compound	symmetry	system	functional	remark	result
cubic InP	F-43m	slip by 1/2[1-10] on the (111) plane, shuffle set, free-hole concentration of 2×10²⁰ cm⁻³	PBEsol on r²SCAN geometries	not checked against measurements	unstable stacking fault energy γ_usf with in-plane relaxation also allowed 791 mJ/m²
cubic CoAl	Pm-3m	slip along [001] on the (100) plane	r2SCAN	not checked against measurements	γ_usf with in-plane atomic positions held fixed and relaxation along the plane normal 2517 mJ/m²; normalized displacement at the GSFE curve maximum, with atoms relaxed only normal to the fault plane 0.5; τ_max (relaxed only along the normal) 30.27 GPa
cubic CuZn	Pm-3m	slip along [001] on the (110) plane	LDA on r²SCAN geometries	not checked against measurements	γ_usf with in-plane atomic positions held fixed and relaxation along the plane normal 1050 mJ/m²
PtAl2	Fm-3m	slip by 1/2[1-10] on (111), between atomic planes 1.71 Å apart	r2SCAN	not checked against measurements	γ_usf with in-plane atomic positions held fixed and relaxation along the plane normal 1371 mJ/m²; normalized displacement at the GSFE curve maximum, with atoms relaxed only normal to the fault plane 0.5; τ_max (relaxed only along the normal) 10.59 GPa
cubic RuAl	Pm-3m	slip along [001] on the (110) plane	LDA on r²SCAN geometries	not checked against measurements	γ_usf with in-plane atomic positions held fixed and relaxation along the plane normal 1255 mJ/m²
cubic Ir₃Ta	Pm-3m	slip by 1/2[110] on the (001) plane, slip between atomic layers separated by 1.95 Å	r2SCAN	not checked against measurements	γ_usf with in-plane atomic positions held fixed and relaxation along the plane normal 2041 mJ/m²; normalized displacement at the GSFE curve maximum, with atoms relaxed only normal to the fault plane 0.53; τ_max (relaxed only along the normal) 24.83 GPa; GSFE at full slip (normal relaxation only) 672 mJ/m²
tetragonal MoSi₂	I4/mmm	slip by 1/2[1-11] on the (110) plane, slip between atomic layers separated by 2.26 Å	RPBE on r²SCAN geometries	not checked against measurements	unstable stacking fault energy γ_usf with in-plane relaxation also allowed 1947 mJ/m²
Mo	Im-3m	slip by 1/2[11-1] on (112)	LDA on r²SCAN geometries	not checked against measurements	γ_usf with in-plane atomic positions held fixed and relaxation along the plane normal 1526 mJ/m²
tetragonal TaAl₃	I4/mmm	slip along [010] on the (001) plane, slip between atomic layers separated by 2.13 Å	RPBE on r²SCAN geometries	not checked against measurements	γ_usf with in-plane atomic positions held fixed and relaxation along the plane normal 2275 mJ/m²
cubic ZnS	F-43m	slip by 1/2[1-10] on the (111) plane, slip between the widely spaced atomic planes (shuffle)	r2SCAN	not checked against measurements	γ_usf with in-plane atomic positions held fixed and relaxation along the plane normal 986 mJ/m²; normalized displacement at the GSFE curve maximum, with atoms relaxed only normal to the fault plane 0.5; τ_max (relaxed only along the normal) 8.65 GPa
tetragonal Sn	I4₁/amd	slip along [001] on the (110) plane	PBEsol on r²SCAN geometries	not checked against measurements	γ_usf with in-plane atomic positions held fixed and relaxation along the plane normal 247 mJ/m²
cubic Ge	Fd-3m	slip by 1/2[110] on the (001) plane, slip between atomic layers separated by 1.42 Å	LDA on r²SCAN geometries	not checked against measurements	γ_usf with in-plane atomic positions held fixed and relaxation along the plane normal 1758 mJ/m²
HfN	Fm-3m	slip by 1/2[1-10] on (110), under 3% tensile strain along the plane's normal, counting the work against that constant stress	r2SCAN	not checked against measurements	γ_usf with in-plane atomic positions held fixed and relaxation along the plane normal 896 mJ/m²; normalized displacement at the GSFE curve maximum, with atoms relaxed only normal to the fault plane 0.25; τ_max (relaxed only along the normal) 18.40 GPa
cubic Cu₃Au	Pm-3m	slip by 1/6[11-2] on the (111) plane, slip between atomic layers 2.19 Å apart, 2% in-plane biaxial compression	RPBE on r²SCAN geometries	not checked against measurements	γ_usf with in-plane atomic positions held fixed and relaxation along the plane normal 142 mJ/m²; GSFE at full slip (normal relaxation only) 121 mJ/m²
WSi2	I4/mmm	slip by 1/2[1-11] on (110), between atomic planes 2.34 Å apart, under 3% tensile strain along the plane's normal, counting the work against that constant stress	r2SCAN	not checked against measurements	γ_usf with in-plane atomic positions held fixed and relaxation along the plane normal 2031 mJ/m²; normalized displacement at the GSFE curve maximum, with atoms relaxed only normal to the fault plane 0.25; τ_max (relaxed only along the normal) 27.18 GPa
cubic InAs	F-43m	slip by 1/2[1-10] on the (111) plane, shuffle plane, 2% in-plane biaxial compression	LDA on r²SCAN geometries	not checked against measurements	γ_usf with in-plane atomic positions held fixed and relaxation along the plane normal 717 mJ/m²
CdTe	F-43m	slip by 1/2[1-10] on (111), in the shuffle set, under 2% compressive biaxial strain in the plane	r2SCAN	not checked against measurements	unstable stacking fault energy γ_usf with in-plane relaxation also allowed 371 mJ/m²; normalised shear displacement at the peak of the γ-line, relaxed laterally and along the normal 0.5
cubic BN	F-43m	slip by 1/6[11-2] on the (111) plane, glide set, free-electron concentration of 10×10²⁰ cm⁻³	HSE06 on r²SCAN geometries	not checked against measurements	γ_usf with in-plane atomic positions held fixed and relaxation along the plane normal 3579 mJ/m²; GSFE at full slip (normal relaxation only) 271 mJ/m²
cubic SiC	F-43m	slip by 1/2[1-10] on the (111) plane, shuffle-type slip, interplanar direction compressed by 3%, energy counted with the work against the fixed normal stress	HSE06 on r²SCAN geometries	not checked against measurements	unstable stacking fault energy γ_usf with in-plane relaxation also allowed 3831 mJ/m²
Si	Fd-3m	slip by 1/2[1-10] on (111), in the shuffle set, with 2×10²⁰ free holes per cm³	HSE06 on r²SCAN geometries	not checked against measurements; the cell has little or no gap	γ_usf with in-plane atomic positions held fixed and relaxation along the plane normal 1890 mJ/m²
cubic Pt	Fm-3m	slip by 1/2[1-10] on the (111) plane	RPBE on r²SCAN geometries	not checked against measurements	unstable stacking fault energy γ_usf with in-plane relaxation also allowed 282 mJ/m²
cubic GaSb	F-43m	slip by 1/6[11-2] on the (111) plane, glide set, free-electron concentration of 2×10²⁰ cm⁻³	r2SCAN	not checked against measurements	γ_usf with in-plane atomic positions held fixed and relaxation along the plane normal 1126 mJ/m²; normalized displacement at the GSFE curve maximum, with atoms relaxed only normal to the fault plane 0.5; τ_max (relaxed only along the normal) 14.94 GPa; GSFE at full slip (normal relaxation only) 50.8 mJ/m²
hexagonal AlN	P6₃mc	slip by 1/3[-12-10] on the (10-10) plane, glide-plane interlayer distance 1.75 Å, compressed 3% perpendicular to the slip plane, enthalpy at that constant normal stress	LDA on r²SCAN geometries	not checked against measurements	γ_usf with in-plane atomic positions held fixed and relaxation along the plane normal 2808 mJ/m²
hexagonal Re	P6₃/mmc	slip by 1/3[-12-10] on the (10-10) plane, biaxially stretched by 2% in the plane	PBEsol on r²SCAN geometries	not checked against measurements	γ_usf with in-plane atomic positions held fixed and relaxation along the plane normal 1212 mJ/m²
cubic InSb	F-43m	slip by 1/2[1-10] on the (111) plane, shuffle set, normal strain of +3% (positive = tensile), energies as enthalpies at that constant normal stress	HSE06 on r²SCAN geometries	not checked against measurements; the cell has little or no gap	unstable stacking fault energy γ_usf with in-plane relaxation also allowed 753 mJ/m²
cubic CoSi₂	Fm-3m	slip by 1/2[1-10] on the (111) plane, slip between atomic layers separated by 1.53 Å	RPBE on r²SCAN geometries	not checked against measurements	γ_usf with in-plane atomic positions held fixed and relaxation along the plane normal 1605 mJ/m²
GaAs	F-43m	slip by 1/2[1-10] on (110)	PBEsol on r²SCAN geometries	not checked against measurements	γ_usf with in-plane atomic positions held fixed and relaxation along the plane normal 1419 mJ/m²
MoP	P-6m2	slip by 1/3[11-20] on (0001)	RPBE on r²SCAN geometries	not checked against measurements	unstable stacking fault energy γ_usf with in-plane relaxation also allowed 2051 mJ/m²
hexagonal Mg	P6₃/mmc	slip by 1/3[-12-10] on the (10-11) plane	LDA on r²SCAN geometries	not checked against measurements	unstable stacking fault energy γ_usf with in-plane relaxation also allowed 306 mJ/m²
ZnO	P63mc	slip by 1/3[2-1-10] on (0001), in the shuffle set	r2SCAN	not checked against measurements	unstable stacking fault energy γ_usf with in-plane relaxation also allowed 1082 mJ/m²; normalised shear displacement at the peak of the γ-line, relaxed laterally and along the normal 0.5
cubic CuBe	Pm-3m	slip along [001] on the (110) plane	PBEsol on r²SCAN geometries	not checked against measurements	γ_usf with in-plane atomic positions held fixed and relaxation along the plane normal 1219 mJ/m²
tetragonal TiAl	P4/mmm	slip by 1/6[11-2] on the (111) plane	PBEsol on r²SCAN geometries	not checked against measurements	γ_usf with in-plane atomic positions held fixed and relaxation along the plane normal 338 mJ/m²; GSFE at full slip (normal relaxation only) 181 mJ/m²